| Crystal | Space group | Case | experiment | Method | Remark | Result |
|---|---|---|---|---|---|---|
| Mg₃Nb₂O₈ (magnesium niobium oxide) | No. 12 | -1.5% strain applied along the [001] axis | - | PBEsol | - | volume per atom 12 Å3/atom |
| RuGe (ruthenium germanide) | No. 62 | - | - | r2SCAN+rVV10 | - | D(E) averaged from about 0.4 eV below to about 0.4 eV above EF 0.732 states/eV per atom |
| NaNO2 | C2 | - | NaNO2 (Imm2): optical gap = 3.14 eV (293 K) | HSE06 | doubtful: it relaxed to a cell whose proportions differ from the given one's by over 8% | calculated VBM–CBM gap 4.2 eV |
| Ti-Ta-Ni-Al compound TiTaNi₂Al₄ | No. 25 | - | - | r2SCAN | - | D(E) averaged from about 0.2 eV below to about 0.2 eV above EF 0.650 states/eV per atom |